Ga3AlN4 (#121), under uniaxial strain of -4.5% in the [001] direction by CHGNet 0.3.0 (machine-learned potential) -> lowest zone-center optical phonon frequency (negative if imaginary) 176.1 cm⁻¹
Ta10MoW (P-1) by HISS -> computed band gap E_g 0.00 eV
Mg2HgZn2Te5 (#160), at a pressure of 0.5 GPa by hybrid DFT (HSE06) -> volumetric strain -1.178 %
Al7P5Sb2 (#160) by PBEsol+D3 (remark: doubtful: the gap is so narrow that the bands may be crossed or inverted) -> computed band gap E_g 0.10 eV
W7Ge (#200) by DFT (r2SCAN) -> formation energy from the elements 0.18 eV atom⁻¹
H4GeNCl3 (#146), at a pressure of 1 GPa by vdW-DF2 -> lowest zone-center optical phonon frequency (negative if imaginary) 66.44 cm⁻¹
AlGa2PAs2 (#119) by DFT (PBEsol) -> conduction-band effective mass 0.08 m_e
Tl3PS3 (#160) by PET-OMat-S (machine-learned potential) -> bulk modulus K 14 GPa
TaRuAgNi (#47) by DFT (LDA) -> formation energy from the elements -0.06 eV atom⁻¹
Na2AgAsS4 (#82) by MACE-MPA-0 (machine-learned potential) -> bulk modulus K 26 GPa
Cd2Sn2AsSb3 (#5) by SCAN (remark: doubtful: it includes the strain energy of another functional's geometry) -> formation energy from the elements -0.05 eV atom⁻¹
NiCo3 (#47) by r2SCAN+rVV10 -> mean density of states in a window of roughly ±0.2 eV centred on E_F 0.910 states/eV per atom, ⟨v_F⟩ 3.391 10⁵ m/s, spin polarisation in the vicinity of the Fermi level -72.12 %, largest single-site spin moment (m_max) 1.978 Bohr magnetons
Au6Cu (#123) by DFT (LDA) -> V/N 17.4 Å3/atom
YAlGe (P-6m2) by hybrid DFT (HSE06) -> mean density of states in a window of roughly ±0.2 eV centred on E_F 0.161 states/eV per atom, ⟨v_F⟩ 5.379 10⁵ m/s
LiSiNO (Pmmn) by DFT (r2SCAN) -> static dielectric constant 16.0
SrRu2GeAs (#107), biaxial ε_∥ = +3%, (001) plane by DFT (r2SCAN) -> a 4.380 Å, c-axis length 10.35 Å, D_calc 7.315 g cm⁻³, average nearest-neighbour interatomic distance 2.637 Å, d_min(As–first shell) 2.449 Å, distance from As to its farthest first-shell neighbor 2.449 Å
MgScB4 (#47), 1/1 SL by DFT (r2SCAN) -> average bond length from Sc to its 12 closest atoms 2.518 Å
B19 WIr (#51), biaxial ε_∥ = -0.8%, (001) plane by DFT (PBEsol) -> mean density of states in a window of roughly ±0.2 eV centred on E_F 0.616 states/eV per atom, ⟨v_F⟩ 5.851 10⁵ m/s, E_strain 4.536 meV atom⁻¹, half-trace of the in-plane stress tensor (compression negative) -6.127 GPa
LaCuS2 (#156), under +0.75% shear between [0001] and [1-100] by HISS -> lowest zone-center optical phonon frequency (negative if imaginary) 29.04 cm⁻¹
TaAg2Cu3 (#99), at a pressure of 16 GPa by PET-MAD-S 1.6 (machine-learned potential) (remark: without LO-TO splitting) -> highest optical phonon frequency at Γ 267 cm⁻¹
SrTl (#221) by PET-OMAD-S (machine-learned potential) -> polycrystalline longitudinal sound velocity 2.367 km s⁻¹, transverse acoustic velocity v_T in polycrystalline form 1.215 km s⁻¹, Debye temperature from elastic constants 126.8 K
Y2Sc3In2N7 (#160), -4.5% biaxial strain parallel to (0001), zero out-of-plane strain by DFT (r2SCAN) (remark: without LO-TO splitting) -> highest optical phonon frequency at Γ 695 cm⁻¹
Cd2SnGeP4 (#82) by DFT (PBEsol) (remark: doubtful) -> static dielectric constant 15.5
BaPt2Zn2 (#139), at a pressure of 3 GPa by HISS -> V/N 20.4 Å3/atom